Simulation summary

DFT-PBE run on Al2PSb [R3m], +2.4% shear strain between [1-100] and [11-20] (remark: doubtful: the gap is so narrow that the bands may be inverted) finished: electron effective mass m* = 0.15 m_0
DFT-PBE run on ordered Hf0.5Zr0.5O2 [P-4m2], -1% uniaxial strain along [100] finished: electron effective mass m* = 0.87 m_0
WC run on RbPb2PBr2 [P-6m2] (remark: doubtful: the gap is so narrow that the bands may be inverted) finished: electron effective mass m* = 0.16 m_0
DFT-PBE run on ordered Mg0.5Zn0.5O [Pmn21], -1% biaxial strain in the (001) plane finished: electron effective mass m* = 0.26 m_0
DFT (r2SCAN) run on barium magnesium niobate [P-3m1], -3.6% uniaxial strain along [0001], other dimensions held finished: electron effective mass m* = 0.74 m_0
r²SCAN+rVV10 run on ordered W0.75Mo0.25Se2 [P-6m2], on the lattice of W3MoS8 finished: electron effective mass m* = 0.38 m_0
DFT-PBEsol run on ordered Mg0.5Zn0.5Se [R3m] finished: electron effective mass m* = 0.13 m_0
DFT (LDA) run on InScAl2S6 [Cm] (remark: doubtful) finished: electron effective mass m* = 0.67 m_0
DFT (r2SCAN) run on Ba2TiSnO6 [P4/mmm], +2.4% uniaxial strain along [001] finished: electron effective mass m* = 0.39 m_0
rSCAN run on ordered Si0.5Sn0.5 [F-43m], +2% uniaxial strain along [111], other dimensions held finished: electron effective mass m* = 0.14 m_0
DFT-PBEsol run on ordered In0.5Al0.5SnO3 [R3], -1% biaxial strain in the (0001) plane finished: electron effective mass m* = 1.43 m_0
DFT (r2SCAN) run on BaPbHf2O6 [P4/mmm] finished: electron effective mass m* = 0.81 m_0